When Fe7RhH (Pmm2) is calculated with DFT (r2SCAN), the maximum local magnetic moment is 3.14 μB, the magnetization is 2.33 T, the magnitude of the spin polarisation P at the Fermi energy is 35 % and the energy gain of the FM state over the most stable alternative spin configuration is 38 meV per magnetic atom.
When Ba5Co2O10 (I422, tetragonal) is calculated with r2SCAN+U, the E_form is -2.1 eV atom⁻¹.
When Lu2Mn3O6 (P-1, triclinic) (double counting: following, kelvin: 600) is calculated with PBEsol+DMFT at 600 K, the magnetic-ion character at the poorer band edge in DMFT, set to 0 if gapless or if a wide band determines the gap is 0.0 % and the site-averaged persistent magnetic moment μ_Mn in DMFT is 4.8 μB.
When AgAs2Cs2O7 (Cm, monoclinic) is calculated with DFT (r2SCAN), the E_form is -1.4 eV atom⁻¹.
When AsCdPd2 (Cmcm, orthorhombic) is calculated with DFT (r2SCAN), the magnetization M is 0.0 μB/atom.
When F5GaLiTl (P4/nmm, tetragonal) is calculated with a learned potential, on a structure that the potential relaxed and DFT didn't, the MLIP-relaxed volume (no DFT relaxation) is 12.18 Å3/atom, the MLFF formation energy E_form of the MLFF-optimised structure without DFT re-optimisation is -2.596 eV atom⁻¹ and the ΔE_MLIP vs. competing phases (MLIP-relaxed, not DFT-relaxed) is 164 meV atom⁻¹.
When Cs2F6KZr (I4/mmm, tetragonal) is calculated with DFT (r2SCAN), the E_form is -3.3 eV atom⁻¹.
When RbCuCl3 (C2/c) is calculated with hybrid DFT (HSE06), the theoretical band-gap energy is 2.7 eV.
We ran DFT (r2SCAN) on CsCeS2 (R-3m) and found that its E_form is -2.1 eV atom⁻¹.
When GdMgTl (P63mc, hexagonal) is calculated with DFT (r2SCAN), the E_form is -0.4 eV atom⁻¹.
When KO5ScV3 (Pm, monoclinic) is calculated with r2SCAN+U, the maximum local magnetic moment is 2.22 μB.
When CsCoBr3 (P63/mmc) is calculated with DFT-PBE, the average volume per atom is 33 Å3/atom.
When Co3Li2MnO8 (R-3m, rhombohedral) is calculated with r2SCAN+U, the density is 4.83 g/cc and the ΔE vs. competing phases is 7 meV atom⁻¹.
We ran DFT (r2SCAN) on Be3Ni2V (P6/mmm, hexagonal) and found that its density is 5.53 g/cc, its ΔE vs. competing phases is 102 meV atom⁻¹, its cohesive energy Ec is 4.50 eV atom⁻¹ and its Fermi-level density of states is 0.37 per eV per atom.
When AlAsMnO3Sr2 (P4/nmm, tetragonal) is calculated with DFT (r2SCAN), the E_form is -2.4 eV atom⁻¹.
When CoCrF6 (P21/c) is calculated with r2SCAN+U, the density is 3.86 g/cc and the ΔE vs. competing phases is 3 meV atom⁻¹.
When Mg2MnCrTe4 (I-42m) is calculated with DFT-PBE, the magnetization M is 0.0 μB/atom.
We ran r2SCAN+rVV10 on CdC6I2 (P63mc) and found that its density is 4.38 g/cc, its ΔE vs. competing phases is 11 meV atom⁻¹, its cohesive energy Ec is 5.84 eV atom⁻¹ and its Fermi-level density of states is 0.00 per eV per atom.
We ran DFT (r2SCAN) on HfO2 (R-3) and found that its density is 5.66 g/cc, its ΔE vs. competing phases is 266 meV atom⁻¹ and its cohesive energy Ec is 7.55 eV atom⁻¹. Experiment gives HfO2 (phase not stated) a cohesive energy of 7.98 eV per atom (atomization enthalpy at 298 K, from measured heats, thermochemical cycle). Experiment gives HfO2 (tetragonal, P42/nmc) a density of 10010 kg/m³.
When RbKP2O6 (C2) (gap: HSE06, wavelength: 589, thickness: 500) is calculated with r2SCAN with independent particles and HSE06's gap, at 589 nm, the index of refraction at λ = 589 nm (if hν is below the direct bandgap) is 1.52 and the Δn at 589 nm (for hν < direct Eg) is 0.022.
When ScNiGa2 (Cmcm) is calculated with DFT (r2SCAN), the density is 6.60 g/cc, the ΔE vs. competing phases is -44 meV atom⁻¹, the cohesive energy Ec is 4.28 eV atom⁻¹ and the Fermi-level density of states is 0.37 per eV per atom.
We ran r2SCAN, from the Fermi surface on AlGeLa (P42mc, tetragonal) and found that its mean plasma frequency is 1.84 eV.
When H4Li2Ni (I4/mmm, tetragonal) is calculated with DFT (r2SCAN), the density is 2.46 g/cc, the cohesive energy Ec is 2.79 eV atom⁻¹ and the Fermi-level density of states is 0.11 per eV per atom.
We ran DFT (r2SCAN) on Ga2H8KLi (R-3, rhombohedral) and found that its E_form is -0.2 eV atom⁻¹.